DFT results

- FePt2Sn4 (P-1), Ru substituting for Fe, 1 in 4: DFT-PBEsol density of states N(E) averaged over approximately E_F ± 0.4 eV 0.511 states/eV per atom, spin polarisation near the Fermi level -12.14 %, net spin magnetisation per cell 1.95 μ_B, largest local spin magnetic moment μ_spin 2.330 μ_B
- W3Ag (Pm-3m), Nb substituting for W, 1 in 24: DFT-r2SCAN density of states N(E) averaged over approximately E_F ± 0.4 eV 0.571 states/eV per atom
- PtLa2Ge3 (Pmm2): r2SCAN+SOC density of states N(E) averaged over approximately E_F ± 0.4 eV 0.427 states/eV per atom
- RuTa15 (Pm-3m), neutral tantalum-site vacancy (site 2 of 4), 32-atom cell: DFT-HSE06 density of states N(E) averaged over approximately E_F ± 0.4 eV 0.920 states/eV per atom
- Hf5Si3 (P6_3/mcm), iron incorporated on the silicon sublattice, 1 in 12: DFT-HSE06 density of states N(E) averaged over approximately E_F ± 0.4 eV 0.369 states/eV per atom, spin polarisation near the Fermi level -2.07 %, net spin magnetisation per cell 2.83 μ_B, largest local spin magnetic moment μ_spin 2.950 μ_B
- IrLi2I6 (P-31m): r2SCAN+D3(BJ) (remark: doubtful: the cells may be in different spin or electronic states, so their differences needn't come from the stated change) density of states N(E) averaged over approximately E_F ± 0.4 eV 0.733 states/eV per atom
- NiAs-type titanium monosulfide, bismuth incorporated on the titanium sublattice, 1 in 18: r2SCAN+SOC density of states N(E) averaged over approximately E_F ± 0.4 eV 0.665 states/eV per atom
- Zr3HfSb2As2 (P3m1), germanium incorporated on the arsenic sublattice (next to 6 Zr), 1 in 8: DFT-PBEsol density of states N(E) averaged over approximately E_F ± 0.4 eV 0.347 states/eV per atom
- ReMoNb2S8 (Imm2), chlorine incorporated on the sulfur sublattice (site 3 of 4), 1 in 16: GFN1-xTB (tight binding) (remark: doubtful: the average over energy may be far from the value at the Fermi level itself, and can even change the other way) density of states N(E) averaged over approximately E_F ± 0.4 eV 0.614 states/eV per atom
- Pt4S4Se3Te (Pm): HSE06+D3(BJ) density of states N(E) averaged over approximately E_F ± 0.4 eV 0.086 states/eV per atom
- PtRu (P-6m2), neutral ruthenium on the platinum site, 36-atom cell: DFT-r2SCAN density of states N(E) averaged over approximately E_F ± 0.4 eV 1.314 states/eV per atom
- Cu2CaO3 (Pmmn): DFT-r2SCAN density of states N(E) averaged over approximately E_F ± 0.4 eV 0.273 states/eV per atom
- CaScPt2Ga2 (P-3m1), Hf substituting for Sc, 1 in 6: TM density of states N(E) averaged over approximately E_F ± 0.4 eV 0.579 states/eV per atom
- RuTiSr2O6 (Fm-3m): DFT-PBEsol (remark: doubtful) density of states N(E) averaged over approximately E_F ± 0.4 eV 0.301 states/eV per atom
- AlCr3Nb2 (R-3m), tin incorporated on the aluminum sublattice, 1 in 4: HSEsol density of states N(E) averaged over approximately E_F ± 0.4 eV 0.419 states/eV per atom
- W2Ta2S7Te (P3m1): HSE06+D3(BJ) density of states N(E) averaged over approximately E_F ± 0.4 eV 0.286 states/eV per atom
- GaIn3PSb3 (R3m), neutral antimony-site vacancy (next to 1 Ga and 3 In), 32-atom cell: DFT-r2SCAN density of states N(E) averaged over approximately E_F ± 0.4 eV 0.138 states/eV per atom
- Nb7TaAs2P6 (Cm): DFT-r2SCAN density of states N(E) averaged over approximately E_F ± 0.4 eV 0.225 states/eV per atom
- InRh8Ca3 (R3m), palladium incorporated on the rhodium sublattice (site 2 of 4), 1 in 32: DFT-r2SCAN density of states N(E) averaged over approximately E_F ± 0.4 eV 0.917 states/eV per atom
- Y4Se3S (Pm-3m), neutral S-on-Se antisite, 32-atom cell: SCAN density of states N(E) averaged over approximately E_F ± 0.4 eV 0.483 states/eV per atom
- CuPd5Se8 (I-4m2): r2SCAN+D3(BJ)-ATM density of states N(E) averaged over approximately E_F ± 0.4 eV 0.468 states/eV per atom
- Mo3TaSe6Te2 (P3m1): DFT-r2SCAN density of states N(E) averaged over approximately E_F ± 0.4 eV 0.202 states/eV per atom, spin polarisation near the Fermi level -4.06 %, largest local spin magnetic moment μ_spin 0.381 μ_B
- AuAg4MgCa (I-4m2): rVV10 density of states N(E) averaged over approximately E_F ± 0.4 eV 0.389 states/eV per atom
- V4TiZrGe4 (P4/m): DFT-r2SCAN density of states N(E) averaged over approximately E_F ± 0.4 eV 0.543 states/eV per atom, ΔE_mix vs. P4/mbm TiV2Ge2 and P4/mbm ZrV2Ge2 7.242 meV per atom